DFT results

In0.75Ga0.25As0.875Sb0.125/Al0.5625Ga0.4375Sb interface, coherently strained to (001)-oriented GaSb / HSE06+SOC / conduction-band offset (Al0.5625Ga0.4375Sb minus In0.75Ga0.25As0.875Sb0.125): 1.302 eV / valence-band offset (In0.75Ga0.25As0.875Sb0.125 minus Al0.5625Ga0.4375Sb): -0.195 eV / theoretical band gap of In0.75Ga0.25As0.875Sb0.125: 0.125 eV / theoretical band gap of Al0.5625Ga0.4375Sb: 1.232 eV
In0.125Ga0.875As0.375Sb0.625/Al0.3125Ga0.6875As0.1875Sb0.8125 interface, coherently strained to (001)-oriented InP / HSE06+SOC / conduction-band offset (Al0.3125Ga0.6875As0.1875Sb0.8125 minus In0.125Ga0.875As0.375Sb0.625): 0.468 eV / valence-band offset (In0.125Ga0.875As0.375Sb0.625 minus Al0.3125Ga0.6875As0.1875Sb0.8125): 0.019 eV / theoretical band gap of In0.125Ga0.875As0.375Sb0.625: 0.531 eV / theoretical band gap of Al0.3125Ga0.6875As0.1875Sb0.8125: 1.018 eV
Al0.6875Ga0.3125P/In0.1875Al0.75Ga0.0625As interface, coherently strained to (110)-oriented AlAs0.4375P0.5625 / HSE06+SOC / conduction-band offset (In0.1875Al0.75Ga0.0625As minus Al0.6875Ga0.3125P): -0.099 eV / valence-band offset (Al0.6875Ga0.3125P minus In0.1875Al0.75Ga0.0625As): -0.636 eV / theoretical band gap of Al0.6875Ga0.3125P: 2.143 eV / theoretical band gap of In0.1875Al0.75Ga0.0625As: 1.408 eV
cadmium telluride/MgS0.0625Te0.9375 interface, coherently strained to (001)-oriented CdTe / HSE06+SOC / conduction-band offset (MgS0.0625Te0.9375 minus CdTe): 0.900 eV / valence-band offset (CdTe minus MgS0.0625Te0.9375): 0.647 eV / theoretical band gap of CdTe: 1.266 eV / theoretical band gap of MgS0.0625Te0.9375: 2.813 eV
Zn0.875Cd0.125Se0.3125Te0.6875/In0.4375Al0.4375Ga0.125As0.375P0.125Sb0.5 interface, coherently strained to (110)-oriented ZnTe / HSE06+SOC (remark: this method failed a lab check: barrier for electrons) / conduction-band offset (In0.4375Al0.4375Ga0.125As0.375P0.125Sb0.5 minus Zn0.875Cd0.125Se0.3125Te0.6875): -0.168 eV
Mg0.375Zn0.625O/ZnO on ZnO(10−10) / HSE06+SOC / conduction-band offset (ZnO minus Mg0.375Zn0.625O): -0.473 eV / theoretical band gap of Mg0.375Zn0.625O: 3.312 eV / theoretical band gap of ZnO: 2.471 eV
In0.375Al0.625P/Al0.4375Ga0.5625As interface, coherently strained to (001)-oriented GaAs / HSE06+SOC / conduction-band offset (Al0.4375Ga0.5625As minus In0.375Al0.625P): 0.338 eV / valence-band offset (In0.375Al0.625P minus Al0.4375Ga0.5625As): -0.564 eV / theoretical band gap of In0.375Al0.625P: 2.141 eV / theoretical band gap of Al0.4375Ga0.5625As: 1.916 eV
β-Al1.25In0.25Ga0.5O3/β-Al0.5In0.25Ga1.25O3 interface, coherently strained to (010)-oriented β-Al1.25In0.25Ga0.5O3 / a dielectric-dependent hybrid+SOC / conduction-band offset (β-Al0.5In0.25Ga1.25O3 minus β-Al1.25In0.25Ga0.5O3): -0.539 eV / theoretical band gap of β-Al1.25In0.25Ga0.5O3: 6.031 eV / theoretical band gap of β-Al0.5In0.25Ga1.25O3: 5.220 eV